| crystal | symmetry | method | result |
|---|---|---|---|
| LaIrAs | I4_1md | DFT-r2SCAN | r2SCAN electron-phonon resistivity at 300 K in the lowest-resistivity direction 109.45 μΩ·cm |
| Ti3NiH4 | P4/mmm | DFT-r2SCAN | crystallographic density D_x 4.93 g/cm^3; energy relative to the most stable decomposition products 44 meV per atom; crystal binding energy relative to isolated atoms 3.97 eV/atom; total DOS at the Fermi energy 0.52 per eV per atom |